FeRhAl$_{2}$ (Fm$\bar{3}$m, cubic), lattice fixed to that of LiRhAl$_{2}$ by PBEsol -> bulk modulus B 140 GPa
CoPd (P$\bar{6}$m2, hexagonal) by PBE -> heat of formation 0.1 eV/atom
Ag$_{3}$Pd$_{3}$GaSb (R3m, rhombohedral) by PET-OMat-S (machine-learned potential) -> heat of formation -0.1 eV/atom
SnGeBi$_{2}$Sb$_{2}$Te$_{8}$ (P2, monoclinic) by MACE-MPA-0 (machine-learned potential) -> volume 35 Å3/atom